compound; space group; case; theory; remark; result
Sb2Se2Te; -; atomically thin sheet, ΔL/L_0 = +2.25% along the in-plane direction orthogonal to a shortest lattice vector, other dimensions clamped; GGA-PBE; -; "hole mass (harmonic mean over directions) 0.772 m_e; energy relative to the unstrained cell 2.750 meV/atom; uniaxial stress, positive in tension 1.337 N/m"
Ti4Pt3NiGe4; R3m; +3% biaxial strain in the (0001) plane; PET-OMat-S (machine-learned potential); -; "energy relative to the unstrained cell 25.63 meV/atom; mean in-plane stress, positive in tension 7.585 GPa"
B1 MgSe; -; -; PET-OMat-S (machine-learned potential); -; volume 20.9 Å³ per atom
PbSrHfNbO6; F-43m; -1% biaxial strain in the (001) plane; MACE-MPA-0 (machine-learned potential); -; "energy relative to the unstrained cell 2.927 meV/atom; mean in-plane stress, positive in tension -3.383 GPa"
SrAl4O7; C2/c, monoclinic; uniaxially strained by -2.4% along [100]; GGA-PBEsol; -; "longest distance from O to its first shell of neighbours 1.813 Å; mean transverse strain 0.660 %"
CdHgSeTe; Pmm2, orthorhombic; strained +3.6% in shear between [001] and [010]; HSE; doubtful: the step to a band edge, which was taken from another method's bands, may not hold here; computed band gap 0.19 eV
YTiO2S; P4/mmm, tetragonal; -; GGA-PBE; -; volume 14.7 Å³ per atom
Ga3PAs2; P63mc, hexagonal; -; PET-MAD-S 1.6+D3(BJ) (machine-learned potential); -; volume 21.6 Å³ per atom
Pd2InAs; Pmn21, orthorhombic; -; PET-OMAD-S (machine-learned potential); without LO-TO splitting; top optical phonon 229 cm⁻¹
Mg4As2O9; P-3c1, trigonal; P-3c1-type order, 67% pairs of dissimilar atoms; r²SCAN; doubtful: it includes the strain energy of another functional's geometry; energy relative to the P-3c1 order with 50% unlike pairs 77.61 meV/atom
Sc2InGaO6; R3, rhombohedral; R3-type order, 46% pairs of dissimilar atoms; GGA-PBE; -; volume 11.8 Å³ per atom
Ta2GeTe; Imm2, orthorhombic; -; GGA-PBEsol; -; "lattice constant a 3.526 Å; lattice constant b 3.613 Å; lattice constant c 11.91 Å; density 12.30 g/cm³; mean distance to the nearest neighbour 2.657 Å; shortest distance from Ge to its first shell of neighbours 2.604 Å"